{"formula": "H/Si(110) (H-capped everywhere but the reacting site)", "case": "band of the bend of SiH bonded to three Si (4 modes per cell) beside the reacting site before the step Si2H6(g) → SiH3* + SiH3* (at two bonded surface atoms (bare Ge and bare Ge)), cell area 1.3 nm²", "xc": "rev-vdW-DF2", "intensity-weighted average harmonic wavenumber [1/cm]": 603}
{"formula": "Q³ α-cristobalite SiO2(101) surface (4.9 SiOH nm⁻²)", "case": "band of the O-H stretch of hydrogen-bonded OH bonded to Si (the lower in wavenumber of 2 such; one mode per cell) at the reacting site after the step O-Ru(EtCp)* + N2H4 → O-Ru(NHNH2)* + EtCpH (earlier: Ru(EtCp)(dmpd) binds at O-H and loses dmpd as Hdmpd; dmpd = 2,4-dimethylpentadienyl), cell area 1.6 nm²", "xc": "r2SCAN+rVV10", "remark": "such values missed their lab check in r2SCAN+rVV10; the product may have lower forms", "harmonic wavenumber [1/cm]": 2637, "ν̃_harm with H replaced by ²H [1/cm]": 1942}
{"formula": "hydroxylated α-Al2O3(0001), with 15.3 bridging OH per nm²", "case": "band of the rock of CH2 bonded to two C (the lower in wavenumber of 2 such; one mode per cell) at the reacting site after the step Ru(chd)(CO)3 → Ru(chd)(CO)2* + CO (chd = 1,3-cyclohexadiene), 1.4 nm² cell", "xc": "rev-vdW-DF2", "remark": "such values missed their lab check in r2SCAN+rVV10; the product may have lower forms", "harmonic wavenumber [1/cm]": 794}
{"formula": "indium monophosphide", "case": "complex formed by Se at the P position and C at the P position, charge 0, Cs symmetry, local vibrational mode: the highest of 3, mainly a stretch of In-C", "xc": "PBEsol at r2SCAN's lattice", "harmonic frequency calculated in the 64-atom host supercell with one k-point [1/cm]": 529}
{"formula": "gallium monoarsenide", "case": "complex formed by an interstitial Li atom and Zn at the Ga position, charge 0, C2v symmetry, local vibrational mode: the 2nd highest of 3", "xc": "PBEsol at r2SCAN's lattice", "harmonic frequency calculated in the 64-atom host supercell with one k-point [1/cm]": 381}
{"formula": "W(110) with a (2×1) half-layer of O in threefold hollows", "case": "band of the W-O stretch of O bonded to Hf and two W (one mode per cell) at the reacting site after the step HfCl4 → HfCl3* + Cl*, cell area 1.1 nm²", "xc": "rev-vdW-DF2", "remark": "such values missed their lab check in r2SCAN+rVV10; the product may have lower forms", "harmonic wavenumber [1/cm]": 408}
{"formula": "HfO2", "sg": "Pca21", "case": "Si on Hf's site next to interstitial O, charge -2, at a 3-fold site of O, C1 symmetry, local vibrational mode: the 2nd highest of 3 found about its light atoms, mostly of atoms other than the defect's Si and O", "xc": "HSE06 at r2SCAN's lattice", "remark": "its lab check passed, but had no case like this; may lie within the host's longitudinal optical band", "harmonic wavenumber [1/cm]": 831}
{"formula": "aluminium nitride", "case": "complex formed by Ca at the Al position and B at the Al position, charge 0, Cs symmetry, local vibrational mode: the highest of 2, mainly a stretch of N-B", "xc": "RPBE at r2SCAN's lattice", "harmonic wavenumber [1/cm]": 1134}
{"formula": "Ge(100)-(2×1) surface made up of H–Ge–Ge–SH dimers with all SH groups on one side of the row", "case": "band of the antisymmetric N-C stretch of CH3 bonded to N (3 modes per cell) at the reacting site after the step S-H* + Hf(NMe2)4 → S-Hf(NMe2)3* + HNMe2, cell area 1.3 nm²", "xc": "rev-vdW-DF2", "remark": "the product may have lower forms", "intensity-weighted average harmonic wavenumber [1/cm]": 1152}
{"formula": "clean Ru(0001)", "case": "band of the N-C stretch of CH3 bonded to N (mixed with the N-C stretch of CH2 bonded to N and Ru; one mode per cell) at the reacting site after the step NMe2* → MeN=CH2* + H* (earlier: NMe2 is adsorbed alone), cell area 1.0 nm²", "xc": "r2SCAN+rVV10", "remark": "such values missed their lab check in r2SCAN+rVV10; the product may have lower forms", "harmonic wavenumber [1/cm]": 1109}
{"formula": "aluminium arsenide", "case": "complex formed by an interstitial H atom and C at the As position, charge 0, C3v symmetry, local vibrational mode: the 2nd highest of 9, 2-fold degenerate", "xc": "r2SCAN", "harmonic wavenumber [1/cm]": 688, "harmonic frequency calculated in the 64-atom host supercell with one k-point [1/cm]": 699, "harmonic wavenumber with deuterium substituted for the hydrogen atom of the defect [1/cm]": 656, "harmonic vibrational wavenumber after ¹²C → ¹³C isotopic substitution of the defect's C [1/cm]": 673}
{"formula": "amorphous InGaZnO4 with 6.9 OH/nm²", "case": "band of the bend of OH bonded to Ga (the lower in wavenumber of 2 such; one mode per cell) at the reacting site before the step O-H* + MoO2Cl2 → O-MoO2Cl* + HCl, cell area 1.2 nm²", "xc": "PBEsol", "remark": "such values missed their lab check in r2SCAN+rVV10; one small patch, and a learned potential made the glass", "harmonic wavenumber [1/cm]": 813}
{"formula": "bixbyite diindium trioxide", "sg": "Ia-3, #206", "case": "complex formed by N at the O position and Mo at the In position, charge +2, C1 symmetry, local vibrational mode: the 3rd highest of 4 found about its light atoms, mostly of atoms other than the defect's N, in a phonon gap", "xc": "RPBE at r2SCAN's lattice", "remark": "its lab check passed, but had no case like this", "harmonic wavenumber [1/cm]": 280}
{"formula": "NH2/NH-terminated β-Si3N4(0001) (6.0 NH2 nm⁻², 6.0 NH nm⁻²)", "case": "band of the twist of NH2 bonded to two Si (mixed with the Mo-N stretch of N bonded to Mo and Si; one mode per cell) at the reacting site after the step N-H* + MoF6 → N-MoF5* + HF, cell area 1.5 nm²", "xc": "rev-vdW-DF2", "remark": "such values missed their lab check in r2SCAN+rVV10; other bonds also changed, which the equation doesn't show; the product may have lower forms", "harmonic wavenumber [1/cm]": 1125}
{"formula": "cubic red copper oxide", "sg": "Pn-3m, #224", "case": "interstitial H atom, charge +1, Cs symmetry, local vibrational mode: the 3rd highest of 6 found about its light atoms, a bend or wag of H across its bond to O", "xc": "PBEsol at r2SCAN's lattice", "remark": "the structure may be metastable in r2SCAN", "harmonic wavenumber [1/cm]": 800}
{"formula": "cubic yttrium sesquioxide", "case": "complex formed by a vacant O site and Si at the Y position, charge -1, C1 symmetry, local vibrational mode: the 2nd highest of 2", "xc": "RPBE at r2SCAN's lattice", "remark": "its lab check passed, but had no case like this", "harmonic wavenumber [1/cm]": 679}